At the PET-MAD, on a structure that it relaxed and DFT didn't level, the IrNi9Pt2(3 1 -3) surface (space group C2/m) (slab: large) shows an adsorption energy E_ads of H2O (structure optimized and energy computed with a machine-learning interatomic potential) of -0.60 eV, an adsorption energy E_ads of NH3 (structure optimized and energy computed with a machine-learning interatomic potential) of -1.12 eV and a difference in adsorption energies (H2O minus NH3) from geometry optimisation with a machine-learning potential of 0.51 eV.